W2B (I4/mcm, no. 140) / DFT (PBEsol) / enthalpy of formation -0.30 eV atom⁻¹ [experiment: formation enthalpy -66.9 kJ/mol (tetragonal, 298 K)]